Computed values

## orthorhombic Ge1 P2 Sn1 (Ima2)
r2SCAN meta-GGA results
electrons per atom (filled shells, P 3p): 3.6
band centre from the Fermi level (filled shells, P 3p): -3.82 eV

## HfTi2Ir2In3 (Amm2)
r2SCAN meta-GGA results
nearest neighbours (Ti–Ir): 2.68 Å
nearest neighbours (Hf–Ir): 2.75 Å
nearest neighbours (Ir–In): 2.83 Å

## triclinic Ga1 K1 Se3 (P1)
r2SCAN+rVV10 results
mean Bader basin volume (K): 22.9 Å³
mean Bader basin volume (Ga): 14.2 Å³
mean Bader basin volume (Se): 35.9 Å³

## cubic Se3 Si1 Y4 (Pm-3m)
r2SCAN meta-GGA results
mean Bader charge (Y): 1.73 e
mean Bader charge (Si): -2.11 e
mean Bader charge (Se): -1.60 e